Compound	Symmetry	Case	Theory	Remark	Result
the reaction Ti(CH3)* → Ti(CH2)* + H* on Al-terminated γ-TiAl(110)	-	-	rev-vdW-DF2	the barrier may be too low, as DFT didn't follow the whole path	stretched C-H bond length in the TS geometry (bond breaking) 1.56 Å; magnitude of the TS imaginary frequency with the slab atoms held fixed 1040 cm⁻¹; q_ads(TS), net Bader charge -0.43 e; zero-point energy correction to the forward activation energy -0.14 eV
SiOCN glass (H atomic fraction 11%, model stoichiometry Si40O40N18C10H14)	-	reaction Si-O + H2 → Si-H + H-O of one molecule with one Si-O bond, at one 1.63 Å bond picked as typical, with the attacked Si bonded to 3 O and 1 C, and the leaving O to 2 Si at an angle of 160° to the bond	r2SCAN on r2SCAN+rVV10 geometries	barely checked against measurements; the glass is a bond-switching model; probably about 0.2 eV too low, to judge by coupled cluster on molecules	transition-state energy relative to the gas-phase molecule and pristine glass 2.96 eV; activation energy relative to the molecule's lowest-energy state next to the bond 2.65 eV
electron-impact fragmentation of CH3CCl3 gas into the cation CH3CCl2⁺ and the atomic anion Cl⁻	-	parent molecule: 1,1,1-trichloroethane	ωB97M-V//ωB97X-D3(BJ)	not checked against measurements	thermochemical reaction threshold ΔE(0 K) 7.13 eV
zinc-blende AlP	F-43m	Be on Al's site, charge -1, no free-carrier scattering, 1e20 defects/cm³	PBEsol (partly with r2SCAN force constants) + T-matrix and Boltzmann transport	the same calculation in r2SCAN missed its lab check on dopants that give free carriers; the defect's scattering is probably a little low	mean phonon-defect scattering rate τ⁻¹ at a frequency of 1 THz 0.024 ns⁻¹; mean phonon-defect scattering rate τ⁻¹ at a frequency of 1.5 THz 0.14 ns⁻¹; mean phonon-defect scattering rate τ⁻¹ at a frequency of 2 THz 0.57 ns⁻¹; mean phonon-defect scattering rate τ⁻¹ at a frequency of 3 THz 6.0 ns⁻¹; mean phonon-defect scattering rate τ⁻¹ at a frequency of 4 THz 31 ns⁻¹; mean phonon-defect scattering rate τ⁻¹ at a frequency of 6 THz 86 ns⁻¹
aqueous [Al(C3H2O4)(H2O)4]⁺	-	octahedral, singlet, ligand bound by 2 carboxyl O; ligand, in any protonation state: malonate	B3LYP-D4/C-PCM with no outer waters	-	highest ν_harm 3810 cm⁻¹
InGaZnO4	P2/m, #10	complex formed by a substitutional N impurity at the O site and an O-site vacancy, Ga and Zn ordered in rows, charge 0, spin 1/2, on the O site with 2 Ga and 2 Zn at a mean 1.99 Å and the O site with 2 Ga and 2 Zn at a mean 2.03 Å, about C1 symmetry, nucleus: Ga with 4 O at 1.90 to 2.07 Å, with the most spin	DD-PBE0 on HSE06 geometries	this charge is never the stable one	⁶⁹Ga quadrupole coupling constant 26.6 MHz; site spin magnetisation (Voronoi-cell integration) 0.312 electrons
2,2,6,6-tetramethyl-3,5-heptanedione (enol) adsorbed on bare β-Mo2N(001)	-	coverage 0.69 per nm², intact	r2SCAN+rVV10	this method missed its lab check; the surface is metastable, as it has a lower form	adsorption energy (negative if bound) -3.27 eV
gaseous Au(CO)	-	name: carbonylgold	ωB97M-V//ωB97X-D3(BJ)	-	Au 6s character of the orbital vacated on vertical ionization 64 %; C 2s character of the orbital vacated on vertical ionization 12 %; C 2p character of the orbital vacated on vertical ionization 8 %; O 2p character of the orbital vacated on vertical ionization 5 %; share of the vertical-ionization hole orbital not accounted for by the isolated atoms' occupied shells 10 %; √⟨r²⟩ of the orbital emptied upon vertical ionization 1.9 Å
amorphous Ga-Zn mixed oxide with a molar Ga-to-Zn ratio of 1:5	-	O atom (bonded to 4 Zn; 3.09 Å from the defect) at an O vacancy (charge +2; the missing O was bonded to 1 Ga and 3 Zn; nearest metals Zn at 2.1 Å, Zn at 2.2 Å, Zn at 2.3 Å, Ga at 2.4 Å and Zn at 3.5 Å)	LAK on r2SCAN geometries	such values missed their lab check; a learned potential made the glass; includes a lasting rearrangement of the glass	¹⁷O NMR quadrupolar coupling parameter C_Q 2.55 MHz
beta-Ga2O3	-	complex formed by a substitutional F impurity at the O site and H in an interstitial position, charge 0, at a 3-fold site of O, C1 symmetry, local vibrational mode: the 2nd highest of 3, mainly a stretch of Ga-H	r²SCAN	-	change in harmonic wavenumber upon deuteration at the defect's H site -359.8 cm⁻¹; H/D wavenumber ratio in the harmonic approximation on deuteration of the defect 1.367
aqueous-phase H2O2 oxidation of the Si-Si bond in a SiH(GeH3)(SiH3)-SiH3 cluster representing SiGe	-	3 further explicit waters, etchant at 1 mol/L, multistep oxidation	r2SCAN-D4/SMD//B3LYP-D4	this method missed its lab check; the change with temperature is unreliable	log10 of the reaction rate per bond in 1/s from the Eyring equation at 80 °C with 1 M etchant -2.0
pristine a-HfO2 after substitution of S for 5.0 O/nm²	-	1.20 nm² cell	r2SCAN+rVV10	a rebuilt layer, which a real surface needn't reach; one patch of a glass that a learned potential made	⟨q_Bader⟩ before modification, surface Hf sites taking up 1 added S 2.67 e; q_Hf from Bader analysis, averaged over surface Hf with 1 bonded added S, after modification 2.59 e; mean interatomic distance, prior to modification, along the Hf–O back bonds that stay intact, for surface Hf binding 1 added S 2.130 Å; mean Hf–O back-bond length after modification, intact back bonds of surface Hf bonded to 1 added S 2.128 Å
Ir(111) surface carrying 5.2 adsorbed iodine atoms per nm², with no termination before adsorption	-	reaction HI(g) → I(surface) + 1/2 H2(g), 0.76 nm² cell	r2SCAN+rVV10	this method missed its lab check	mean reaction energy between zero coverage and this coverage -2.08 eV
Sc,Nb-codoped polar orthorhombic ZrO2 (Pca2₁) with 3.12% Sc and 3.12% Nb on the cation sites	-	stress-free, one quasi-random Zr30ScNbO64 cell, uniform polarization reversal through the tetragonal structure	LDA	the same calculation in r2SCAN+rVV10 missed its lab check; real films switch at far lower fields	forward-switching intrinsic E_c, from the steepest gradient of the energy–polarization path 10.8 MV/cm; intrinsic coercive field from the maximum slope of the switching path, backward 11.1 MV/cm
reaction SiClF3* → SiF3* + Cl* on Ru/Si-terminated CsCl-type RuSi(110)	-	-	harmonic transition-state theory on r2SCAN+rVV10//rev-vdW-DF2	the same calculation in rev-vdW-DF2 missed its lab check on barriers	log10(k_f/s⁻¹) at 200 °C 5.0; log10(k_f/s⁻¹) at 300 °C 6.2; log10(k_f/s⁻¹) at 400 °C 7.1; log10 k_b (s⁻¹ per site, unit coverages) at 300 °C 0.2; base-10 logarithm of the reactive sticking coefficient at 300 °C -6.9
F-43m 3C-SiC with P impurities filling 3.7% of the Si sites (N_P = 1.8×10²¹ cm⁻³)	-	periodic array of neutral dopants, at the undoped r2SCAN lattice, no spin-orbit coupling	LAK on r2SCAN geometries	not checked against measurements	E_F relative to the CB edge (undoped host, rigid bands, equal number of added electrons) 0.694 eV; DOS at the Fermi level in the rigid-band approximation (undoped host, same electron density) 4.4e+21 per eV per cm³
α-quartz SiO2(0001) with 9.7 geminal silanols per nm²	-	etch step (*O)2SiF(OH) + HCl(g) → (*O)SiClF(OH) + *OH (HCl breaking the Si-O back bond), 1.44 nm² cell	RPBE//r2SCAN+rVV10	not checked against measurements	adsorption energy of the reactant in the initial state, negative when bound 0.03 eV; ΔE from the separated reactants to the product 1.20 eV; energy change of reaction from isolated reactants to product, best site found 0.67 eV
gas-phase AlCl3 + AlI3 ligand-exchange product complex before dissociation into AlCl2I and AlClI2	-	singlet	ωB97M-V//ωB97X-D3(BJ)	not checked against measurements	enthalpy relative to the separated reactants at 298 K -120.3 kJ mol⁻¹
TaPd2	Immm, #71	r2SCAN structure, axes a < b < c	HSE06	-	resistivity–mean free path product for transport along a, constant-λ approximation 7.41 ×10⁻¹⁶ Ω m²; (ρ₀λ)_b, constant mean free path 8.20 ×10⁻¹⁶ Ω m²; product of bulk resistivity and electron mean free path for current along c, with constant mean free path 18.7 ×10⁻¹⁶ Ω m²; ratio λ/⟨σ⟩ of mean free path to direction-averaged conductivity (constant λ) 9.67 ×10⁻¹⁶ Ω m²
gaseous AsO2	-	name: arsenic dioxide	ωB97M-V//ωB97X-D3(BJ)	not checked against measurements; spin-contaminated	ionisation energy (vertical) 11.38 eV
wurtzite GaN	P63mc, #186	complex formed by a substitutional Fe impurity at the Ga site and H in an interstitial position, charge +1, spin 5/2, about C3v symmetry, nucleus: Ga with 4 N at 1.90 to 2.01 Å and 1 Fe at 2.65 Å, 2.65 Å from the atom with the most spin, mean of 3 alike	PBEsol on HSE06 geometries	-	site spin magnetisation (Voronoi-cell integration) 0.010 electrons
gas-phase abstraction Ti(N(CH3)2)3Cp + H → Ti(CH3NCH2)(N(CH3)2)2Cp + H2	-	-	transition-state theory with Eckart tunneling on ωB97M-V//ωB97X-D3(BJ)	not checked against measurements	log10 of the high-pressure-limit rate constant (cm³ molecule⁻¹ s⁻¹) at 100 °C -12.6; log10 of the high-pressure-limit rate constant (cm³ molecule⁻¹ s⁻¹) at 200 °C -12.2; log10 of the high-pressure-limit rate constant (cm³ molecule⁻¹ s⁻¹) at 300 °C -12.0; log10 of the high-pressure-limit rate constant (cm³ molecule⁻¹ s⁻¹) at 400 °C -11.8
amorphous In2O3 (a-In2O3)	-	In atom (bonded to 6 O at 2.07 to 2.34 Å) (the higher in coupling of 2 such), defect-free, quenched sample 1	r2SCAN with semicore states	such values missed their lab check, which had only other elements; a learned potential made the glass	QCC C_Q for In-115 266 MHz
an isolated pair of neutral H and Xe atoms	-	lowest electronic state found, spin-unrestricted	scalar-relativistic r2SCAN	-	expectation value of S² at a separation of 0.6 Å 0.75; expectation value of S² at a separation of 0.7 Å 0.75; expectation value of S² at a separation of 0.8 Å 0.75; expectation value of S² at a separation of 0.9 Å 0.75; expectation value of S² at a separation of 1 Å 0.75; expectation value of S² at a separation of 1.1 Å 0.75